Simulation summary

According to LDA on r2SCAN+rVV10 geometries, Pmn21-HfO2 (polar orthorhombic) as a freestanding (101) slab 6 cation layers thick ((hkl) on the 3.4 × 5.1 × 3.8 Å cell, H2O coverage of 2 per 26 Å² in-plane cell on each side, faces designated by the polarization before relaxation) (remark: the same calculation in r2SCAN+rVV10 missed its lab check; the film left that phase as it relaxed, and what it became depends on the search; rough, as the bare film leaves this phase) has an energy of adsorption on the initially bare film, per H2O (negative when energetically favoured) of -1.871 eV. According to PBE0-D3(BJ) on r2SCAN+rVV10 geometries, one HF molecule in GeO2 in non-crystalline form (most stable location in one simulation box, center-to-nearest-atom distance in undisturbed glass: 2.43 Å, shortest contact: H···O 1.50 Å) (remark: not checked against measurements; a learned potential made the glass) has an E_sol (vs. free gas, < 0 if bound) of -0.46 eV. According to HSE06 ΔSCF on r2SCAN geometries, S on As's site next to a vacancy of As in CuAu-I ordered InGaAs2 [P-4m2] (In and Ga in alternate (001) planes (the real alloy is mostly random), charge 0, atom: In with 1 Ga at 2.71 Å, 2 As at 2.79 to 2.80 Å and 1 In at 2.92 Å, part of the defect) (remark: such values missed their lab check, which had only other elements; one k-point can split like atoms by about 0.3 eV) has an In 3d core-level binding energy shift from the defect-free crystal of -0.20 eV. According to r2SCAN on HSE06 geometries, the Ga–N complex (Ga_Al–N_O) in alpha-Al2O3 [R-3c, no. 167] (charge +2, spin 1/2, about C1 symmetry, nucleus: O with 3 Al at 1.87 to 2.06 Å and 1 Ga at 2.01 Å, 2.54 Å from the atom with the most spin) has a ¹⁷O quadrupole coupling constant of 2.19 MHz and a N↑ − N↓ in the atom's Voronoi cell of 0.053 electrons. According to r2SCAN with semicore states, an O atom (bonded to 2 In and 2 Zn at 1.98 to 2.22 Å) in amorphous In-Zn mixed oxide with a molar In-to-Zn ratio of 1:2 (pristine, quenched model 6) (remark: such values missed their lab check; a learned potential made the glass; the sign means little, as η is near 1) has a ¹⁷O quadrupolar coupling constant C_Q of -2.59 MHz. At the HSE06 level, C in an interstitial position in Ge-I (at the measured lattice, charge +1, spin 1/2, about C2v symmetry, nucleus: Ge with 4 Ge at 2.39 to 2.45 Å, 3.53 Å from the atom with the most spin, mean of 2 alike) (remark: the isotropic part lacks core polarization) shows an isotropic hyperfine coupling A_iso of the ⁷³Ge nucleus of -12.2 MHz and an anisotropic ⁷³Ge hyperfine coupling constant b (A∥ = a + 2b) of -2.54 MHz. At the r2SCAN on r2SCAN+rVV10 geometries level, a surface In atom (bonded to 3 P, and to N of the adsorbate; 0.3 Å below the adsorbate-free surface's top heavy atom) beside intact adsorbed SiMe3(NHSiMe3) on bare InP(110) surface (0.68 nm⁻² coverage) shows a ground-state q_Bader(In) of 0.97 e and a net Bader charge of the core-ionized indium atom, core-hole charge included of 1.12 e. At the harmonic transition-state theory on rev-vdW-DF2 level, the reaction NiCp(NO)* → Ni(NO)* + (Cp)* on Al/Ni-terminated NiAl(110) precovered with 10.7 H per nm² (0.94 nm² cell) (remark: this method missed its lab check on clean surfaces' barriers; the layer rearranges into a higher form than its reference, and a lower one may exist; the barrier may be too high, as the path starts above the reactants' lowest state; the saddle has no imaginary mode on a rigid slab; may be too fast, as any rise to the separated fragments isn't counted) shows a log10(kf/s⁻¹) at 200 °C of -22.0, a log10(kf/s⁻¹) at 300 °C of -15.9 and a log10(kf/s⁻¹) at 400 °C of -11.6. According to transition-state theory on r2SCAN+rVV10 with PBEsol's prefactor, a single Hf atom adsorbed at an A-type, square-microfaceted step of Pd(111) (remark: this method missed its lab check on barriers; the adatom is metastable, as it's lower once it enters or rearranges the surface; the slab's magnetism may be an artefact; only a scale, as the barrier is under 3 kT) has a hop frequency per pathway on the terrace at 25 °C of 2.1e+11 s⁻¹, a hop frequency per pathway on the terrace at 100 °C of 3.4e+11 s⁻¹, a hop frequency per pathway on the terrace at 250 °C of 5.8e+11 s⁻¹ and a hop frequency per pathway on the terrace at 400 °C of 7.9e+11 s⁻¹. According to r2SCAN+rVV10, the reaction As-Se + H2 → As-H + H-Se of one molecule with one As-Se bond in As2Se3 in non-crystalline form (at one 2.52 Å As–Se bond picked for a low product, with the attacked As bonded to 3 Se, and the leaving Se to 2 As at 87° to the bond, with the molecule next to it before reaction) (remark: a learned potential made the glass) has an As···Se separation of the attacked centre and the leaving atom of 2.51 Å, an As(attacked)–H(attacking, from the molecule) distance of 5.39 Å, a H(attacking)–H(transferred) distance of 0.75 Å and an internuclear distance r from the migrating H to the leaving-group Se of 4.35 Å. According to HSE06 on r2SCAN geometries, an O atom (bonded to 2 In and 1 Ga; 3.78 Å from the defect) at interstitial H (charge +1; as a hydroxyl; nearest metals In at 2.5 Å, In at 2.5 Å, In at 2.8 Å, In at 3.0 Å and In at 3.3 Å) in amorphous In-Ga-Zn-O (In:Ga:Zn = 4:1:1) (remark: such values missed their lab check; a learned potential made the glass) has a ¹⁷O quadrupolar coupling constant C_Q of 4.93 MHz. According to rev-vdW-DF2, the reaction Al(C2H5)3* → Al(C2H5)2* + C2H5* on Al-terminated γ-TiAl(110) precovered with 7.3 Br per nm² (periodic surface cell of 1.37 square nanometres) (remark: the layer has a lower arrangement that the search missed; the saddle has no imaginary mode on a rigid slab; the surface itself rearranges; may include a further rebuilding of the surface; the saddle is mainly another motion than the bond's breaking) has a d(Al–C) at the transition state for the bond being cleaved of 3.57 Å, a q_ads(TS), net Bader charge of 0.11 e and a ΔE_ZPE‡ for the forward reaction of 0.00 eV.